crystal; space group; case; functional; result
UCuSb₂; P4/nmm, no. 129; Pd dopant on a Cu site (PdCu), 1 of 8 replaced; rVV10; "average DOS within approximately ±0.4 eV of the Fermi level 1.244 states/eV per atom; spin polarization P close to the Fermi level 74.61 %; net magnetic moment of the simulation cell (spin only) 18.42 Bohr magnetons; largest local magnetic moment (spin contribution) 2.135 Bohr magnetons"
Co₃Ag₂Cu₂; R3m, no. 160; Ni dopant on a Cu site (NiCu) (site 2 of 2), x_Ni = 12.5%; r²SCAN; "average DOS within approximately ±0.4 eV of the Fermi level 0.630 states/eV per atom; spin polarization P close to the Fermi level -55.21 %; net magnetic moment of the simulation cell (spin only) 22.9 Bohr magnetons; largest local magnetic moment (spin contribution) 2.033 Bohr magnetons"
Pd₄Au; Immm, no. 71; -; MS0; average DOS within approximately ±0.4 eV of the Fermi level 1.437 states/eV per atom
Co₆Ga₅Al; Cmmm, no. 65; -; LDA; average DOS within approximately ±0.4 eV of the Fermi level 0.607 states/eV per atom
Ta₃Ir; Pm3̄n, no. 223; Mn dopant on a Ta site (MnTa), 1 of 24 replaced; PBEsol; "average DOS within approximately ±0.4 eV of the Fermi level 0.625 states/eV per atom; spin polarization P close to the Fermi level 2.82 %; net magnetic moment of the simulation cell (spin only) 1.397 Bohr magnetons; largest local magnetic moment (spin contribution) 1.771 Bohr magnetons"
Heusler TiCo₂Ga; -; Nb dopant on a Ti site (NbTi), 1 of 8 replaced; PBEsol; "average DOS within approximately ±0.4 eV of the Fermi level 0.574 states/eV per atom; spin polarization P close to the Fermi level 40.30 %; net magnetic moment of the simulation cell (spin only) 8.932 Bohr magnetons; largest local magnetic moment (spin contribution) 0.647 Bohr magnetons"
Ti₂Ru₃RhAl₂; Pmm2, no. 25; neutral missing Rh atom (VRh), 32-site supercell; BLYP; average DOS within approximately ±0.4 eV of the Fermi level 0.367 states/eV per atom
MgAgSe₂O₆; C2/m, no. 12; I dopant on a Se site (ISe), 1 of 6 replaced; PBEsol; average DOS within approximately ±0.4 eV of the Fermi level 0.209 states/eV per atom